DFT results

## the aqueous cleavage of the Si-O bond of Si-OH at a bridgehead of the cage Si(OSiH2O)3SiH (a cluster model of SiO2) by acid hydrolysis with H3O⁺, 3 further explicit waters, etchant at 1 mol/L, associative path
LC-ωPBE-D3(BJ)/SMD//B3LYP-D4 results
remark: this method missed its lab check; in ωB97M-V/SMD it lies below a neighboring minimum, so is no barrier from that side; probably too high, as the hydronium must stay beside the bond
relative Gibbs energy of TS1 (Si-O bond forming and H transfer, 25 °C, separated reactants taken as zero): 79.3 kJ mol⁻¹
Gibbs free energy of TS2 (Si–O bond cleavage with H transfer) relative to the separated reactants at 25 °C: 81.4 kJ mol⁻¹

## the aqueous oxidation of the Cd-S bond of Cd(OH)(H2O)2-SH (a cluster model of CdS) by Br2, 3 further explicit waters, etchant at 1 mol/L, multistep oxidation
ωB97M-V/SMD//B3LYP-D4 results
remark: this method missed its lab check; no saddle was found, so a constrained structure stands in for it; includes the metal's uptake of water; the metal may hold too few waters
free energy of the S–Br bond-forming transition state TS1 relative to the isolated reactants at 25 °C: 10.4 kJ mol⁻¹

## aqueous-phase oxidation of the Ge-Ge bond of Ge(GeH3)2(OH)-GeH3 (Ge cluster model) by H2O2 + F⁻, 3 further explicit waters, etchant at 1 mol/L, its parts already together, multistep oxidation
r2SCAN-D4/SMD//B3LYP-D4 results
remark: this method missed its lab check; in ωB97M-V/SMD it lies below a neighboring minimum, so is no barrier from that side
Gibbs free energy of the first transition state (Ge-O bond formation and 2 H transfers) relative to the separated reactants at 25 °C: 57.2 kJ mol⁻¹

## aqueous-phase scission of the germanium–silicon bond in GeH3-SiH3 (a molecular model for SiGe) by the NH2O⁻ ion, 3 further explicit waters, etchant at 1 mol/L, direct path with no adduct
PBE0-D3(BJ)/SMD//B3LYP-D4 results
remark: this method missed its lab check; no saddle was found, so a constrained structure stands in for it
G(TS1) − G(separated reactants) for Ge-O formation and Ge-Si cleavage at 25 °C: 109.2 kJ mol⁻¹